{"formula": "AuCuBa2O4", "sg": "#123", "case": "point defect Cu_i[0], 32-atom host supercell, chemical potentials taken from the elemental phases", "xc": "BEEF-vdW", "remark": "doubtful: it includes the strain energy of another functional's geometry", "formation energy [eV]": 0.47}
{"formula": "RuCaB", "sg": "#129", "case": "point defect Ru_i[0], 24-atom host supercell, chemical potentials taken from the elemental phases", "xc": "DFT-PBEsol", "formation energy [eV]": 1.24}
{"formula": "MoW2VSi8", "sg": "#123", "case": "point defect W_V[0], 48-atom host supercell, chemical potentials taken from the elemental phases", "xc": "r2SCAN+SOC", "remark": "doubtful: it includes the strain energy of another functional's geometry", "formation energy [eV]": 0.31}
{"formula": "AlAgMo3Nb3", "sg": "#146", "case": "point defect Nb_Ag[0], 32-atom host supercell, chemical potentials taken from the elemental phases", "xc": "DFT-r2SCAN", "formation energy [eV]": -1.31}